{"compound": "CuRh3Zr4", "space_group": "No. 47", "method": "r2SCAN", "formation enthalpy [eV per atom]": -0.64}
{"compound": "Li6NiO4", "space_group": "No. 59", "method": "HSE06", "calculated direct band gap [eV]": 3.99}
{"compound": "MgS4Y2", "space_group": "No. 36", "method": "HSE06", "calculated VBM–CBM gap [eV]": 2.22, "measured": "MgS4Y2 (monoclinic): band gap = 2.38 eV"}
{"compound": "AlCuPt2Sr", "space_group": "No. 119", "method": "r2SCAN", "ε″ (interband, 3 eV)": 11, "ε″ (interband, 5 eV)": 5.0}
{"compound": "AgAlIrLa2", "space_group": "No. 11", "method": "r2SCAN", "5d orbital population per La atom (occupied states)": 2.2, "occupied La 5d band centre relative to E_F [eV]": -2.23, "4f orbital population per La atom (occupied states)": 0.2, "occupied La 4f band centre relative to E_F [eV]": -1.93, "5d orbital population per Ir atom (occupied states)": 8.0, "occupied Ir 5d band centre relative to E_F [eV]": -2.72}
{"compound": "CEuRh3", "space_group": "No. 221", "method": "r2SCAN", "CIE 1976 lightness": 79, "a* coordinate in CIELAB color space": -4, "CIELAB yellow-blue coordinate b*": 4, "CIE 1976 a,b chroma": 6}
{"compound": "BaPdPt2", "space_group": "No. 166", "method": "r2SCAN", "real part of the dielectric function at 633 nm": 2.4, "Im(ε) at 633 nm": 28}
{"compound": "InSc2Zn", "space_group": "No. 123", "method": "r2SCAN", "orbital-resolved DOS at E_F for Sc 3d (eV⁻¹ per Sc atom)": 1.20, "orbital-resolved DOS at E_F for Zn 3d (eV⁻¹ per Zn atom)": 0.022, "orbital-resolved DOS at E_F for In 5s (eV⁻¹ per In atom)": 0.016, "orbital-resolved DOS at E_F for In 5p (eV⁻¹ per In atom)": 0.19}